At the HSE06 (partly with r²SCAN force constants) + T-matrix and Boltzmann transport level, an Al interstitial defect (Al_i) in rock-salt MgO (charge +3, no free-carrier scattering, 1e20 defects/cm³, 300 K, relaxation-time approximation) (remark: the same calculation in r2SCAN missed its lab check on dopants that give free carriers; the defect's scattering is probably a little low) shows a phonon frequency (below which 50% of the heat is carried) of 5.7 THz and a phonon mean free path (below which 50% of the heat is carried) of 23 nm.
At the r²SCAN molecular dynamics level, the recoil ejection of F from the surface of Cl/Si(111) (initially one Cl atop each surface Si) with 5.2 × 10¹⁴ cm⁻² of the Cl replaced by F (kick along the outward normal to the F atom, which has 1 F-Si bond to the surface and lies 0.45 Å below the highest atom, 1.15 nm² cell at 0 K) (remark: this method missed its lab check on differences between elements' cohesive energies; from the kinematics of one elastic head-on hit from behind, so not a sputtering threshold) shows a minimum He ion energy to give the threshold recoil of 11.6 eV, a minimum Ne ion energy to give the threshold recoil of 6.65 eV, a minimum Ar ion energy to give the threshold recoil of 7.61 eV, a minimum Kr ion energy to give the threshold recoil of 11.0 eV, a minimum Xe ion energy to give the threshold recoil of 15.0 eV and a minimum electron energy to give the threshold recoil of 54.6 keV.
According to RPBE//rev-vdW-DF2, SiHCl2(ads) → SiHCl(ads) + Cl(ads) on Si-terminated C54-phase TiSi2(111) has an activation barrier from the adsorbed reactant of 0.10 eV.
According to rev-vdW-DF2//r²SCAN+rVV10, the etch step (*NH)(*O)2SiF + H(g) → (*O)2SiHF + *NH• (H• breaking the Si-N back bond, from the Si side; NH in place of one of the site's O neighbours) on α-cristobalite SiO2(101) with 4.9 single silanols per nm² (1.63 nm² cell) (remark: not checked against measurements) has an adsorption energy before reaction (negative if bound) of -0.07 eV.
At the r²SCAN+rVV10 level, Hf(OtBu)4 adsorbed on bare Mo(110) (coverage 0.65 per nm², intact) shows a shortest bond from adsorbate Hf to surface Mo of 2.78 Å, a shortest bond from adsorbate O to surface Mo of 2.13 Å, a shortest bond from adsorbate H to surface Mo of 2.13 Å, a largest change in Hf-O bond length on adsorption of 0.256 Å, a largest change in C-O bond length on adsorption of 0.034 Å and a largest change in C-H bond length on adsorption of 0.026 Å.
According to rev-vdW-DF2, an adlayer of CN on Co/Si-terminated CoSi2(110) (1.21 nm² cell) has a work function (0.8 per nm²) of 5.09 eV, a mean Bader charge per adsorbate (0.8 per nm²) of -1.37 e, a work function (3.3 per nm²) of 5.43 eV, a mean Bader charge per adsorbate (3.3 per nm²) of -1.15 e, a work function (4.9 per nm²) of 6.01 eV and a mean Bader charge per adsorbate (4.9 per nm²) of -0.96 e.
According to ωB97M-V//ωB97X-D3(BJ), the gas-phase dissociative electron attachment e⁻ + InMe2(OMe) → InMe(OMe) + CH3⁻ (remark: not checked against measurements) has a thermochemical threshold energy at 0 K of 2.62 eV.
At the PBE0-D3(BJ) level, gaseous Ta(vinyl)F4 shows a Ta-C distance (centre to ligand) of 2.114 Å, a shortest Ta-F distance (centre to ligand) of 1.850 Å, a longest Ta-F distance (centre to ligand) of 1.877 Å, an intrinsic atomic orbital charge on the central Ta of 2.08 e and a Bader charge on the central Ta of 3.03 e.
According to HSE06 on r²SCAN geometries, a Ga atom (bonded to 4 O; 3.80 Å from the defect) at an O vacancy (charge 0; the missing O was bonded to 3 In and 1 Ga; nearest metals In at 1.5 Å, In at 2.1 Å, Ga at 2.5 Å, In at 2.8 Å and Ga at 3.5 Å) in amorphous InGaZnO4 (remark: such values missed their lab check; a learned potential made the glass) has a quadrupole coupling C_Q of ⁷¹Ga of 10.9 MHz.
According to HSE06 on r²SCAN+rVV10 geometries, polar orthorhombic Hf0.5Zr0.5O2 (space group 29) with cation-site Sc at 12.5% and compensating O vacancies on 3.12% of the O sublattice (stress-free, one quasi-random Hf14Zr14Sc4O62 cell, lowest unconstrained path found for polarization reversal in 32 formula units) (remark: not checked against measurements) has a switching barrier of 21.0 meV per formula unit.
According to r²SCAN ΔSCF on HSE06 geometries, an O atom (bonded to 2 Si at 1.61 to 1.68 Å with an angle of 134°; 3.3 Å from the defect's centre; 0.8 Å into the amorphous SiO2 from the interface) at a Si dangling bond (backed by two Si and one Ge) (charge -1; 0.5 Å into the Si0.5Ge0.5 from the interface) in a stack of SiO2 on strained Si0.5Ge0.5(001) lattice-matched in plane to Si (remark: atoms' shifts narrowly missed their lab check; one small model of the interface; the alloy is an ordered stand-in) has a core-level O 1s binding-energy shift (relative to the same atom without the defect) of -0.53 eV.
According to HSE06, interstitial C near the interface of SiO2 on the polar faces of 4H-SiC (0.6 Å into the amorphous SiO2 from interface 2, the C face, (000-1), of 4H-SiC against SiO2, bonded to 1 C + 2 O at charge +2, bonded to 1 C + 1 H + 1 O + 1 Si at charge -2) (remark: one site in one model; one charge is only metastable; includes a wider rearrangement of the stack; this method missed its lab check) has a transition level above valence band of 4H-SiC (+1/0) of -0.02 eV, a transition level below conduction band of 4H-SiC (+1/0) of 3.16 eV, a transition level above valence band of amorphous SiO2 (+1/0) of 2.30 eV, a transition level below conduction band of amorphous SiO2 (+1/0) of 5.17 eV, a transition level above valence band of 4H-SiC (0/-1) of 3.60 eV and a transition level below conduction band of 4H-SiC (0/-1) of -0.47 eV.
At the r2SCAN level, Sc-site Ru at the [001] symmetric tilt Σ5 (310) boundary in the L1₂ intermetallic Al3Sc (substituting for Sc 2.8 Å from the boundary plane, one solute atom per 1.06 nm²) (remark: not checked against measurements) shows a segregation energy from a substitutional site in bulk Al3Sc (negative if bound) of -0.77 eV.
At the r2SCAN level, Y migration by the vacancy mechanism in NiSi (Pnma) (on Ni's site, paired with a vacancy of Ni, axes b < a < c) shows a Bader charge of Y (at the transition state) of 1.58 e, a magnetic moment of Y (at the transition state) of 0.0 μB, a relaxation volume (at the transition state) of 17.9 Å³, a shortest Y-Si distance (at the transition state) of 2.66 Å and a shortest Y-Ni distance (at the transition state) of 3.00 Å.
At the DD-PBE0 on HSE06 geometries level, O-site N (N_O) in monoclinic ZrO2 (P2_1/c, no. 14) (charge 0, spin 1/2, on the O site with 3 Zr at a mean 2.09 Å, about C1 symmetry, nucleus: O with 3 Zr at 2.05 to 2.16 Å, 2.83 Å from the atom with the most spin) (remark: this charge is never the stable one) shows an isotropic ¹⁷O hyperfine coupling a of -7.85 MHz, an axial ¹⁷O hyperfine coupling b (A∥ = a + 2b) of -5.20 MHz, a quadrupole coupling eQVzz/h of ¹⁷O of -0.66 MHz and a net spin on the atom (in its Voronoi cell) of 0.031 electrons.
According to r2SCAN, an In atom (bonded to 5 O; 3.27 Å from the defect) at interstitial H (charge -1; as H on metal; nearest metals In at 1.9 Å, Zn at 1.9 Å, Zn at 3.0 Å, In at 3.1 Å and In at 3.3 Å) in amorphous mixed oxide of indium, gallium and zinc in the atomic proportions 5:1:6 (remark: such values missed their lab check, which had only other elements; a learned potential made the glass; usually not the lowest form at this charge) has a quadrupole coupling C_Q of ¹¹⁵In of -96 MHz and a field-gradient asymmetry η of 0.75.